Within PET-OMat-S (machine-learned potential), TaRhNi4 [F-43m] (+2% biaxial strain in the (111) plane, other dimensions held) is found to have an E(ε) − E(0) of 15.71 meV atom⁻¹ and an average in-plane stress (tensile positive) of 9.703 GPa.

KNaSrCaI6 [R3] (+2% uniaxial strain along [11-20], other dimensions held) was studied in SevenNet-l3i5 (machine-learned potential), where its E(ε) − E(0) equals 1.029 meV atom⁻¹ and its applied uniaxial stress (σ > 0 for tension) equals 0.359 GPa.

Within LDA, titanium trisulfide [P21/m] (+4.5% shear, axes [010] and [001]) is found to have an E(ε) − E(0) of 3.023 meV atom⁻¹ and a shear stress τ of 1.219 GPa.

Within GGA-PBEsol, ordered RuGe0.5Si0.5 [P21] (biaxial ε∥ = +2.4%, (010) plane) is found to have an E(ε) − E(0) of 12.71 meV atom⁻¹ and an average in-plane stress (tensile positive) of 6.152 GPa.

Mo3Nb2Ti [Cmmm] (biaxial ε∥ = +0.75%, (010) plane) was studied in PET-MAD-S 1.6 (machine-learned potential), where its E(ε) − E(0) equals 1.093 meV atom⁻¹ and its average in-plane stress (tensile positive) equals 1.422 GPa.

Within GGA-PBEsol, Ga2NSb [P3m1] (+1.5% shear strain between [1-100] and [0001]) (remark: doubtful) is found to have an E(ε) − E(0) of 0.128 meV atom⁻¹.

Within GGA-PBEsol, NiPtSr2O6 [R-3] ((11-20) in-plane biaxial strain of -1.5%, no out-of-plane cell relaxation) is found to have an E(ε) − E(0) of 6.341 meV atom⁻¹, an average in-plane stress (tensile positive) of -5.736 GPa and a DOS near EF (about ±0.2 eV) of 0.564 states/eV per atom.

Within GGA-PBEsol, delafossite CuYO2 [R-3m] (biaxial ε∥ = -1.2%, (10-10) plane) is found to have an E(ε) − E(0) of 4.044 meV atom⁻¹ and an average in-plane stress (tensile positive) of -3.288 GPa.

Within r²SCAN, ordered Ge0.8Si0.2C [Cm] (uniaxial strain ∥ [010]: +1.5%) is found to have an E(ε) − E(0) of 1.615 meV atom⁻¹ and an applied uniaxial stress (σ > 0 for tension) of 3.129 GPa.

Within GFN1-xTB (tight binding), In7P3As3Sb [Imm2] (+2.25% shear, axes [100] and [001]) is found to have an E(ε) − E(0) of -3.054 meV atom⁻¹ and a shear stress τ of 0.379 GPa.

sphalerite zinc(II) selenide (+1.2% shear, axes [110] and [001]) was studied in PET-MAD-S 1.6 (machine-learned potential), where its E(ε) − E(0) equals 0.404 meV atom⁻¹ and its shear stress τ equals 0.481 GPa.

Within GFN1-xTB (tight binding), CuAu-type In0.5Ga0.5P ((001) in-plane biaxial strain of +2.4%, no out-of-plane cell relaxation) is found to have an E(ε) − E(0) of 12.84 meV atom⁻¹ and an average in-plane stress (tensile positive) of 3.378 GPa.

Within MACE-MPA-0 (machine-learned potential), AlW3Nb3Ti [R3] (+1.5% axial strain along [11-20] at fixed cross-section) is found to have an E(ε) − E(0) of 3.079 meV atom⁻¹ and an applied uniaxial stress (σ > 0 for tension) of 3.853 GPa.

Within SevenNet-0+D3(BJ) (machine-learned potential), AlGaSTeSe [P1] (biaxial ε∥ = -1.5%, (100) plane) is found to have an E(ε) − E(0) of 2.913 meV atom⁻¹ and an average in-plane stress (tensile positive) of -1.275 GPa.

InCuBa2O3S [P4/nmm] (+4.5% shear, axes [110] and [001]) was studied in TPSS (remark: doubtful: the cells may differ in a second way, such as a distortion that only some of them made, so their differences needn't come from the stated change), where its E(ε) − E(0) equals 4.917 meV atom⁻¹.

Within SevenNet-l3i5 (machine-learned potential), chalcopyrite cadmium tin phosphide (biaxial ε∥ = +3%, (001) plane) is found to have an E(ε) − E(0) of 10.03 meV atom⁻¹ and an average in-plane stress (tensile positive) of 1.994 GPa.